Simulation summary

## Ag1 Bi1 O4 Zn1 (space group Imma)
r2SCAN results
average on-site IFC (Ag): 69 N/m
average on-site IFC (Bi): 372 N/m
average on-site IFC (Zn): 112 N/m
average on-site IFC (O): 145 N/m

## As1 Ca4 O1 P1 (space group I4mm)
r2SCAN results
average on-site IFC (Ca): 95 N/m
average on-site IFC (As): 81 N/m
average on-site IFC (P): 79 N/m
average on-site IFC (O): 141 N/m

## Ga2 La1 O6 Y1 (space group Pmc2<sub>1</sub>)
r2SCAN results
average on-site IFC (La): 216 N/m
average on-site IFC (Y): 201 N/m
average on-site IFC (Ga): 269 N/m
average on-site IFC (O): 182 N/m

## N2 S3 Y4 (space group C2/m)
r2SCAN results
average on-site IFC (Y): 188 N/m
average on-site IFC (N): 199 N/m
average on-site IFC (S): 107 N/m

## ordered Sr<sub>0.5</sub>Ca<sub>0.5</sub>MoO<sub>4</sub> (space group I-4m2)
r2SCAN results
average on-site IFC (Sr): 137 N/m
average on-site IFC (Ca): 83 N/m
average on-site IFC (Mo): 990 N/m
average on-site IFC (O): 255 N/m

## Ge2 P2 Sr1 (space group R-3m)
r2SCAN+rVV10 results
average on-site IFC (Sr): 90 N/m
average on-site IFC (Ge): 86 N/m
average on-site IFC (P): 119 N/m

## Mn(H<sub>2</sub>PO<sub>4</sub>)<sub>2</sub>·2H<sub>2</sub>O (space group P2<sub>1</sub>/c)
r2SCAN+U+rVV10 results
average on-site IFC (Mn): 142 N/m
average on-site IFC (H): 224 N/m
average on-site IFC (P): 1052 N/m
average on-site IFC (O): 437 N/m

## Cu1 La2 S4 (space group P2<sub>1</sub>/c)
r2SCAN results
average on-site IFC (La): 111 N/m
average on-site IFC (Cu): 90 N/m
average on-site IFC (S): 112 N/m